{"formula": "monoclinic HfO2", "sg": "P2_1/c, monoclinic", "case": "substitutional Ag on the Hf site (Ag_{Hf}), charge -2, spin 1/2, about C1 symmetry, nucleus: O with 2 Hf at 1.97 to 2.07 Å and 1 Ag at 2.07 Å, 2.07 Å from the atom with the most spin", "xc": "HSE06", "¹⁷O principal hyperfine coupling constant (smallest in magnitude) [MHz]": -37.7, "¹⁷O principal hyperfine coupling constant (middle by magnitude) [MHz]": -38.1, "principal component of A(¹⁷O) with the largest absolute value [MHz]": -92.3, "core-polarization contribution to the ¹⁷O isotropic hyperfine coupling constant [MHz]": 14.7}
{"formula": "β-Ga2O3", "sg": "C2/m", "case": "Ca on Ga's site next to Sn on Ga's site, charge +1, spin 1/2, on the Ga site with 6 O at a mean 2.00 Å and the Ga site with 6 O at a mean 2.00 Å, about C1 symmetry, nucleus: O with 3 Ga at 1.86 to 1.95 Å, 2.76 Å from the atom with the most spin", "xc": "HSE06", "¹⁷O principal hyperfine coupling constant (smallest in magnitude) [MHz]": -0.61, "¹⁷O principal hyperfine coupling constant (middle by magnitude) [MHz]": -0.92, "principal component of A(¹⁷O) with the largest absolute value [MHz]": -23.6, "core-polarization contribution to the ¹⁷O isotropic hyperfine coupling constant [MHz]": 6.09}
{"formula": "cubic Y2O3", "case": "substitutional Cl on the O site (Cl_{O}), charge 0, spin 1/2, about C1 symmetry, nucleus: O with 4 Y at 2.22 to 2.30 Å, 4.24 Å from the atom with the most spin", "xc": "HSE06", "¹⁷O principal hyperfine coupling constant (smallest in magnitude) [MHz]": -8.76, "¹⁷O principal hyperfine coupling constant (middle by magnitude) [MHz]": -8.88, "principal component of A(¹⁷O) with the largest absolute value [MHz]": -15.2, "core-polarization contribution to the ¹⁷O isotropic hyperfine coupling constant [MHz]": 1.32}
{"formula": "ordered Hf0.5Zr0.5O2", "sg": "Pc, monoclinic", "case": "F–Al defect pair (F_{O}–Al_{Zr}), polar orthorhombic phase, Hf and Zr in alternate (001) planes, charge +1, spin 1/2, on the O site with 2 Hf and 1 Zr at a mean 2.11 Å, about C1 symmetry, nucleus: O with 1 Al at 1.97 Å, 1 Zr at 2.08 Å, 1 Hf at 2.23 Å and 1 O at 2.27 Å, 2.27 Å from the atom with the most spin", "xc": "HSE06", "remark": "a lower, rearranged state exists", "¹⁷O principal hyperfine coupling constant (smallest in magnitude) [MHz]": -11.3, "¹⁷O principal hyperfine coupling constant (middle by magnitude) [MHz]": -12.1, "principal component of A(¹⁷O) with the largest absolute value [MHz]": -137, "core-polarization contribution to the ¹⁷O isotropic hyperfine coupling constant [MHz]": 35.6}